RPBE run on Bi solute at a Σ7 (111) twist boundary in fcc Cu, solute coverage of one atom per 1.16 nm² (remark: the same calculation in r2SCAN missed its lab check) finished: E_seg,min (from a bulk Cu substitutional site, negative if bound) = -0.45 eV
DD-RSH-CAM run on zinc-blende BP (F-43m), Cd on B's site (remark: not converged with the cell's size; this method missed its lab check on levels) finished: ZPL energy for electron capture by the 0 charge state = 1.15 eV, relaxation energy for electron capture in charge state 0 = 0.15 eV, average phonon energy for electron capture in charge state 0 = 79 meV, Huang–Rhys factor (lower bound) for electron capture in the 0 charge state = 1.9, classical ΔEb for nonradiative electron capture at charge 0 = 1.63 eV, free-to-bound emission peak (radiative electron capture, initial q = 0) = 0.99 eV
RPBE on rescaled r2SCAN geometries run on NbAs (niobium monoarsenide) (No. 109), suspended (112)-oriented film, 1.13 nm in thickness,, 10-atomic-layer slab with inequivalent surfaces, ordered F overlayer adsorbed on the Nb-terminated top at a coverage of 3.2 atoms nm⁻², current in the [1-10] direction at 300 K (remark: not checked against measurements; functionals differ widely on its moments) finished: ballistic Landauer conductance per unit width at μ − EF = -0.2 eV = 1.90 G₀/nm, ballistic Landauer conductance per unit width at μ − EF = -0.1 eV = 2.09 G₀/nm, ballistic Landauer conductance per unit width at μ − EF = +0.1 eV = 2.69 G₀/nm, ballistic Landauer conductance per unit width at μ − EF = +0.2 eV = 2.99 G₀/nm
DD-r2SCAN run on 4H-carborundum, V_{Si}–Ti_{Si} center, at the h site of Si and the k site of Si, spin moment 3 μB in charge state -1 and 2 μB in charge state -2 (remark: the same atoms are lower as another defect; the spin is unsure; such values missed their lab check) finished: PL FWHM (0 K, electron capture, initial charge -1) = 0.30 eV, free-to-bound emission linewidth at 0 K (hole capture in charge state -2) = 0.36 eV
HSE06 ΔSCF on r2SCAN+rVV10 geometries run on hydroxylated wurtzite ZnO(0001) (5.6 bridging OH/nm²), surface O atom (bonded to Zn, and to Sn of the adsorbate; 0.5 Å above the adsorbate-free surface's top heavy atom) beside the adsorbed product of the step O-H* + SnBr4 → O-SnBr3* + HBr, at a coverage of 0.92/nm² (remark: its lab check passed, but had no case like this; the slab has an unscreened polarization field; the slab's own field lowers the top's lines by roughly 0.2 eV against the substrate's; the product may have lower forms) finished: O 1s core ionization energy (relative to the vacuum level of the surface with no adsorbate, calibrated using one experimental peak) = 532.54 eV, O 1s core-level shift with respect to the substrate line = -0.57 eV
HSE06 run on regular Si atom (as a self-trapping site) near the interface of SiO2 on Si(001) (model 2), site in the amorphous SiO2 film, 2.2 Å off interface 2, CN = 4 (O) (remark: one site in one model; shallow levels aren't counted) finished: stable charge q for EV ≤ EF ≤ EC of Si = 0.00 e
RPBE//rev-vdW-DF2 run on reaction HCHO* → HCO* + H* on Ru(0001) precovered with 1.3 DMBD per nm², 1.59 nm² cell, dmbd: 2,3-dimethylbutadiene (remark: the clean surface's cell may differ in width) finished: transition-state energy relative to that on the clean surface, both referenced to the gas phase = 0.07 eV
LC-ωPBE run on threefold-coordinated Si atom with one dangling bond and three C neighbours, near the interface between SiO2 and the polar (0001) and (000-1) faces of 4H-SiC (model no. 3), 0.6 Å into the 4H-SiC from interface 1, the Si face, (0001), of 4H-SiC against SiO2, total charge 0, reaction: Si• + HCl → Si-Cl + H (remark: one path at one site in one model; the released atom ends up bonded, not free; not checked against measurements) finished: relative energy of the initial state (zero: separated neutral dangling bond and HCl gas molecule) = 0.44 eV, ΔETS vs. DB⁰ + HCl(g) = 1.04 eV, final-state energy relative to the isolated neutral dangling bond and gas-phase HCl = -2.34 eV
r2SCAN+rVV10//rev-vdW-DF2 run on surface reaction Mo(N(CH3)2)4(NH3)* → Mo(N(CH3)2)4(NH2)* + H* on β-Mo2N(001) with mixed Mo/N termination (remark: the same calculation in rev-vdW-DF2 missed its lab check; may include the slab's own magnetism; the barrier may be far too high, as the path may not begin at the reactant's lowest pose; only an estimate, as no saddle converged) finished: activation energy (Ea) relative to the adsorbed reactant state = 0.45 eV
a mean-field microkinetic model on r2SCAN+rVV10//rev-vdW-DF2 (worse than guessing on published processes) run on thermal ALD of CuAl2 on Al/Cu-terminated θ-CuAl2(101) from [CuCl]3, then AlH3(N(CH3)3), doses: 10 Pa for 2 s then 100 Pa for 10 s, with 5 s purges (remark: this model missed its lab check; growth may be false or begin too cold, as the functionals may put it too far downhill; growth from the precursor alone may be false; some by-products' volatility is assumed; saturation is unsure, as dense layers rebuild the surface; unlimited, CVD-like growth from an endless supply of gas, off the film's composition; the amount may depend on the film's assumed reach; the co-reactant alone keeps depositing its own metal; the outcome rests on a by-product's vapour pressure, which is very unsure) finished: net Al loading per cycle at T = 100 °C = 5200 atoms/nm², net Cu loading per cycle at T = 100 °C = 92 atoms/nm²
HSE06 run on regular Si-Si bond with added 2 H near the interface of SiO2 on Si0.75Ge0.25(001) strained to Si, at a depth of 1.5 Å in the Si0.75Ge0.25 from interface 1 (remark: one site in one model; not checked against measurements) finished: binding energy of 2 H relative to free atoms (positive = bound), in charge state +2 before and after = 4.18 eV
harmonic transition-state theory on RPBE//rev-vdW-DF2 run on elementary step MoOCl4* → MoOCl3* + Cl* on Al-covered Mo(321) with 5.4 preadsorbed Al atoms per nm², periodic surface cell of 1.11 square nanometres (remark: an adsorbed state may be short-lived; it may split as it lands; may be too fast, as any rise to the separated fragments isn't counted) finished: base-10 logarithm of the forward reaction rate constant in s⁻¹ at 200 °C = 12.9, base-10 logarithm of the forward reaction rate constant in s⁻¹ at 300 °C = 12.9, base-10 logarithm of the forward reaction rate constant in s⁻¹ at 400 °C = 12.8